{"compound": "Si(100)(2×1) with 0.5 ML OH and 0.5 ML H paired on each dimer, with OH confined to one side of the row", "system": "surface O atom (bonded to 2 Si; 0.9 Å below the adsorbate-free surface's top heavy atom) beside reacted GeCl4 (split into Cl3Ge (on Si) and Cl (on Si)), adsorbate coverage of 0.85 per nm²", "method": "HSE06 ΔSCF on r²SCAN+rVV10 geometries", "remark": "its lab check passed, but had no case like this; the surface is metastable, as it has a lower form; includes a rearrangement of the slab; other products may be lower", "E_B(O 1s) (adsorbate-free surface E_vac = 0, calibrated to one experimental line) [eV]": 535.63}
{"compound": "MgAl2O4 (amorphous)", "system": "reaction Al-O + HF → Al-F + H-O of one molecule with one Al-O bond, lowest of all such bonds tested", "method": "PBE0-D3(BJ) on r²SCAN+rVV10 geometries", "remark": "barely checked against measurements; a learned potential made the glass; probably about 0.2 eV too low, to judge by coupled cluster on molecules; the search is unsure in glasses with a metal; the molecule may have easier ways to react; the attacked bond doesn't fully break; a higher saddle may lie on the way", "ΔE‡ (relative to the separated gas molecule and glass) [eV]": -0.37}
{"compound": "monoclinic HfO2", "space_group": "P21/c", "system": "Si on Hf's site next to Y on Hf's site, charge 0, spin 1/2, about C1 symmetry, nucleus: Si with 5 O at 1.67 to 1.84 Å, part of the defect, 2.95 Å from the atom with the most spin", "method": "r²SCAN on HSE06 geometries", "remark": "a lower, rearranged state exists; the isotropic part lacks core polarization", "isotropic ²⁹Si hyperfine parameter A_iso [MHz]": 18.3, "axial spin-dipolar term b of the ²⁹Si A-tensor (A∥ = a_iso + 2b) [MHz]": -0.27}
{"compound": "rhombohedral LaAlO3", "space_group": "R-3c", "system": "interstitial P", "method": "DD-RSH-CAM", "remark": "a lower state may be missing; r2SCAN misplaces the host's 4f levels; the host's gap may be too wide; this method missed its lab check", "ε(3+/+) − E_v [eV]": 3.93, "E_c − ε(3+/+) [eV]": 2.48, "ε(+/-) − E_v [eV]": 4.45, "E_c − ε(+/-) [eV]": 1.97}
{"compound": "unsupported 5-cation-layer ZrO2 (211) slab cleaved from the antipolar Pbca phase", "system": "indexed with a = 10.1 Å, b = 5.3 Å, c = 5.1 Å, 4 × (O → 2 F) per 91 Å² surface cell on each side", "method": "r²SCAN+rVV10", "remark": "not checked against measurements", "specific surface energy (mean of both faces, relative to the crystal and free HF and H2O at 0 K) [J/m²]": -0.12, "formation energy relative to bulk monoclinic P21/c and gas-phase HF and H2O at 0 K [meV per cation]": -12.7, "E(parent bulk) − E(monoclinic P21/c bulk) [meV per cation]": 21.0, "reaction energy ΔE_r of the pristine film with HF, releasing H2O, per O replaced by 2 F (negative if favourable) [eV]": -2.279, "vacuum-level difference ΔE_vac between the two sides (absolute value) [eV]": 0.00, "ionisation energy minus that of the adsorbate-free film (taken from the bulk valence band edge, mean of both sides) [eV]": 0.86}
{"compound": "the reaction Ni(tmeda)(C2H5)Cl* → Ni(tmeda)(C2H4)Cl* + H* on Ni(111)", "system": "tmeda: tetramethylethylenediamine", "method": "harmonic transition-state theory on optB88-vdW//rev-vdW-DF2", "remark": "the same calculation in rev-vdW-DF2 missed its lab check on barriers", "lg(k_fwd/s⁻¹) at 200 °C": 7.1, "lg(k_fwd/s⁻¹) at 300 °C": 8.1, "lg(k_fwd/s⁻¹) at 400 °C": 8.8, "log10 of the backward rate constant in site⁻¹ s⁻¹ at 300 °C and unit coverages": 5.5}
{"compound": "individual Ni atom on the (0001) surface of Mg", "method": "transition-state theory on PBEsol with r²SCAN+rVV10's prefactor", "remark": "the same calculation in r2SCAN+rVV10 missed its lab check on barriers; the adatom is metastable, as it's lower once it enters or rearranges the surface", "single-path hopping rate in the most favourable direction at 25 °C [s⁻¹]": 4.6e+10, "single-path hopping rate in the most favourable direction at 100 °C [s⁻¹]": 1e+11}
{"compound": "WCl5 + CH3CH2OH → W(CH3CH2O)Cl4 + HCl (gas-phase protonolysis)", "method": "PW6B95-D3(BJ)//ωB97X-D3(BJ)", "remark": "the same calculation in ωB97M-V missed its lab check on transition metals' reaction enthalpies; strong spin-orbit coupling is left out", "Δ_rH(298 K) [kJ mol⁻¹]": -46.7}
{"compound": "additional rhodium atom in the amorphous MgAl2O4 matrix", "system": "+1 charge state, Fermi level at the middle of the gap, averaged over supercells using the most stable site in each", "method": "PBEsol on r²SCAN geometries", "remark": "not checked against measurements; a learned potential made the glass", "E_sol (ref. bulk Rh) [eV]": 3.62, "solution energy relative to a free rhodium atom [eV]": -3.05}
{"compound": "amorphous gallium-zinc oxide (1:2 Ga:Zn)", "system": "O atom (bonded to 1 Ga and 3 Zn; 3.41 Å from the defect) at an O vacancy (charge +2; the missing O was bonded to 3 Zn; nearest metals Zn at 2.1 Å, Zn at 2.7 Å, Zn at 2.7 Å, Ga at 3.2 Å and Zn at 3.3 Å)", "method": "HSE06 on r²SCAN geometries", "remark": "such values missed their lab check; a learned potential made the glass; includes a lasting rearrangement of the glass; the sign means little, as η is near 1", "¹⁷O QCC (C_Q) [MHz]": -1.43}
{"compound": "bond-breaking step that turns adsorbed CHN(CH)CHCHN into adsorbed CHN(C)CHCHN plus hydrogen adatom on Co/Si-terminated CoSi2(110)", "method": "r²SCAN+rVV10//rev-vdW-DF2", "remark": "the same calculation in rev-vdW-DF2 missed its lab check", "reaction barrier measured from the adsorbed reactant [eV]": 0.94}
{"compound": "antipolar orthorhombic Pbca HfO2 with a thulium cation fraction of 12.5% and a compensating oxygen-vacancy concentration of 3.12% of O sites", "system": "fully relaxed Hf28Tm4O62 supercell, one special quasi-random structure", "method": "r²SCAN+rVV10", "volume per cation site [Å³]": 33.63}